Computed values

## tetragonal Ir2PtNi (space group P4/mmm)
r²SCAN results
density: 19.56 g/cm³
mean distance to the nearest neighbour: 2.595 Å
lattice constant a: 2.720 Å
lattice constant c: 7.322 Å
shortest distance from Pt to another atom: 2.720 Å

## monoclinic Al2Hf2O7 (space group C2/m)
HSE results
density: 6.358 g/cm³
mean distance to the nearest neighbour: 1.802 Å
lattice constant a: 7.511 Å
lattice constant b: 7.295 Å
lattice constant c: 5.239 Å
β of the conventional cell: 107.9 °